Simulation summary

PBE0-D3(BJ)//ωB97X-D3(BJ) predicts that dissociative electron capture by gaseous SiHBr2 to give SiBr2 + H⁻ (remark: not checked against measurements) has a thermochemical threshold at 0 K of 1.49 eV. LAK with a full core hole on r²SCAN geometries predicts that an O atom (neighbours Ga at 1.85 Å (which has 4 O), In at 2.19 Å (6 O), In at 2.23 Å (6 O), In at 2.63 Å (6 O); 3.93 Å from the defect) at an O vacancy (charge +2; the missing O was bonded to 2 Ga and 1 Zn; nearest metals Ga at 2.3 Å, Zn at 2.4 Å, Ga at 2.4 Å, Ga at 3.1 Å and In at 3.5 Å) in amorphous InGaZnO4 (1 eV broadening, energy scale calibrated to ZnO's measured peak) (remark: not checked against measurements; a learned potential made the glass) has an O K-edge absorption intensity at the top of peak 1 of 3 (as a cross section) of 1.19 Mb, a σ_peak (O K-edge, 2nd of 3 peaks) of 0.77 Mb and an oxygen K-edge X-ray absorption cross section at peak 3 of 3 of 0.37 Mb. PBEsol predicts that Y5Ge3 in P6_3/mcm, no. 193 (r2SCAN-optimized geometry) has an average Fermi velocity of 2.40 ×10⁵ m/s. r²SCAN+rVV10 gives an N atom (in C9H24HfN3; bonded to 2 C and Hf; one of 2 alike) of the adsorbed product of the step Hf(NEtMe)4 → Hf(NEtMe)3* + NEtMe* on clean Si(100)-p(2×2) surface with asymmetric dimers (coverage 0.85 × 10¹⁴ cm⁻²) (remark: the product may have lower forms) a smallest bonded N–C distance of 1.45 Å, a largest bonded N–C distance of 1.46 Å, a d(N–Hf) of 2.00 Å and a z − z(top heavy atom of the adsorbate-free surface) of 2.9 Å.